Calculated properties

Ti₂CuGa intermetallic (P4/mmm) / r²SCAN / ε′(633 nm) 0.20 / absorptive part ε2 of the complex permittivity for 633 nm light 16
luberoite (Pt₅Se₄) / r²SCAN / ε′(633 nm) -2.7 / absorptive part ε2 of the complex permittivity for 633 nm light 19
Ca₆Ir₂Ag intermetallic (Immm) / r²SCAN / ε′(633 nm) -5.3 / absorptive part ε2 of the complex permittivity for 633 nm light 14
YAg₄Al₈ intermetallic (I4/mmm) / r²SCAN / ε′(633 nm) -4.2 / absorptive part ε2 of the complex permittivity for 633 nm light 35